Simulation summary

[r2SCAN+rVV10] WMoO6 (P21/m): density = 6.35 g/cm³, energy above competing phases = 51 meV/atom, cohesive energy = 6.10 eV/atom
[GGA-PBEsol] Ti5N6 (Cmme, #67): density = 4.93 g/cm³, energy above competing phases = 76 meV/atom, states at Fermi level = 0.22 per eV per atom
[r2SCAN meta-GGA] YbB4 (P4/mbm, #127): density = 7.15 g/cm³, energy above competing phases = -73 meV/atom, cohesive energy = 5.94 eV/atom, states at Fermi level = 0.47 per eV per atom [measured: density 7.24 g/cm³ (tetragonal, theoretical (X-ray) density)]
[rev-vdW-DF2] BiSn5Se6 (P21/m): density = 6.50 g/cm³, energy above competing phases = 39 meV/atom, states at Fermi level = 0.25 per eV per atom
[r2SCAN meta-GGA] ZnAl (R-3m, #166): density = 5.04 g/cm³, energy above competing phases = 33 meV/atom, cohesive energy = 2.50 eV/atom, states at Fermi level = 0.32 per eV per atom
[r2SCAN meta-GGA] CaZnGeO4 (Pnma): density = 4.45 g/cm³, energy above competing phases = 18 meV/atom, cohesive energy = 4.95 eV/atom
[r2SCAN+rVV10] BaPd3O7 (R-3, #148): density = 5.77 g/cm³, energy above competing phases = 53 meV/atom, cohesive energy = 4.24 eV/atom
[r2SCAN+rVV10] Cs5BiNbO3 (Cmc21): density = 4.22 g/cm³, energy above competing phases = 81 meV/atom, cohesive energy = 3.75 eV/atom, states at Fermi level = 0.14 per eV per atom